First-principles data

At the HSE06 hybrid DFT level, V_Si near the Al2O3/4H-SiC(0001) interface (4.0 Å from the Al2O3/4H-SiC(000-1) interface (C face, interface 2), on the SiC side, site bonded to 4 C) (remark: one site in one model; the defect moves or rebonds away from this site; includes a wider rearrangement of the stack; involves a charge that breaks a bond of the interface's own; this method missed its lab check) shows an effective U for charge state +1 of 0.18 eV.